According to r²SCAN, U3Co2Si7 (space group #65) has a largest atomic moment of 2.16 μB, a magnetisation of 0.00 T, a size of the spin polarisation at Fermi level of 0.0 % and a lead of parallel spins over the best other order of -47 meV per magnetic atom.
According to r²SCAN, W4Co11Al5 (space group #87) has a largest atomic moment of 1.90 μB, a magnetisation of 0.66 T, a size of the spin polarisation at Fermi level of 100 % and a lead of parallel spins over the best other order of 60 meV per magnetic atom.
At the r²SCAN level, Na2CoTiO4 (space group #13) shows a largest atomic moment of 2.56 μB and a magnetisation of 0.42 T.
According to r²SCAN, MnCo2C (space group #63) has a largest atomic moment of 3.90 μB, a magnetisation of 0.00 T, a size of the spin polarisation at Fermi level of 0.0 % and a lead of parallel spins over the best other order of -25 meV per magnetic atom.